Simulation summary

The reaction SiH2(NEt2)2 → SiH(NEt2)2* + H* (SiH2(NEt2)2 = bis(diethylamino)silane) at a full inhibitor layer of aniline (bound by aniline → C6H6N* + ½ H2; 2.0 per nm²), less one molecule per cell, on bare W(110) (1.48 nm² cell) was studied in rev-vdW-DF2//r²SCAN+rVV10 (remark: not checked against measurements), where its ETS relative to the separated reactants equals -3.46 eV, its ΔE‡ (from the adsorbed state) equals 0.14 eV, its ΔE‡ shift of the TS level by the inhibitor (inhibited − uninhibited, best site on each) equals -0.06 eV and its reaction energy to the adsorbed products, relative to the separated reactants equals -3.62 eV.
The reaction O-H* + MoCl5 → O-MoCl4* + HCl at a full inhibitor layer of benzotriazole (bound by benzotriazole + OH* → C6H4N3* + H2O; 2.1 per nm²), less one molecule per cell, on amorphous SiO2 with 4.1 OH per nm² (1.45 nm² cell) was studied in r²SCAN+rVV10 (remark: not checked against measurements; one patch of a glass that a learned potential made; the reference layer relaxed to a lower form; the slab has a lower form), where its ETS relative to the separated reactants equals -0.16 eV, its ΔE‡ (from the adsorbed state) equals 0.83 eV, its ΔE‡ shift of the TS level by the inhibitor (inhibited − uninhibited, best site on each) equals 0.26 eV, its reaction energy to the adsorbed products, relative to the separated reactants equals -0.24 eV and its net reaction energy with reactants and products at infinite separation equals 0.06 eV.